{"formula": "amorphous InGaZnO4", "case": "Zn atom (bonded to 4 O and 1 H; to 4 O without the defect; 1.82 Å from the defect) at interstitial H (charge -1; as H on metal; nearest metals Ga at 1.6 Å, Zn at 1.8 Å, Zn at 2.9 Å, Ga at 3.1 Å and Zn at 3.5 Å)", "xc": "HSE06 on r2SCAN geometries", "remark": "such values missed their lab check; a learned potential made the glass; usually not the lowest form at this charge; includes a lasting rearrangement of the glass; the sign means little, as η is near 1", "⁶⁷Zn NMR quadrupolar coupling parameter C_Q [MHz]": -13.0}